DFT results

compound & space group & case & functional & remark & result & experimental value \\
\hline
TiCoCu & I4mm & - & LDA (VWN) & - & magnetic moment per atom 0.10 Bohr magnetons per atom & - \\
ordered AlGeTe0.75S0.25 & Pm & - & r²SCAN+D3(BJ) & - & average volume per atom 26.7 Å^3/atom & - \\
TiO2 & P6222 & - & HSE06 hybrid DFT & - & calculated band gap 5.12 eV & TiO2 (anatase, I41/amd): band gap = 3.2 eV \\
MgLa2Co2 & Cmmm & - & r2SCAN meta-GGA & - & magnetic moment per atom 0.39 Bohr magnetons per atom & - \\
Cs2CuAuC4 & P4/mmm & - & PET-MAD-S 1.6+D3(BJ) (machine-learned potential) & - & elastic tensor component C11 26.37 GPa; elastic tensor component C12 15.78 GPa; elastic tensor component C13 -5.03 GPa; elastic tensor component C33 314.0 GPa; elastic tensor component C44 0.04 GPa & - \\
CoIn2 & Fddd & - & HSE12s & - & calculated band gap 0.00 eV & - \\
NpCuPO & P4/nmm & - & PBEsol+SOC & - & electronic DOS in a window of about ±0.2 eV centered on the Fermi energy 1.274 states/eV per atom; maximum spin magnetic moment on a single atom 2.785 μB; max. abs. orbital moment on a single atom 2.317 μB & - \\
Rb2GeClBr5 & I4mm & +1.6% isotropic strain within the (001) plane & GLLB-SC & doubtful & orientationally averaged effective hole mass (harmonic average) 1.613 m_0 & - \\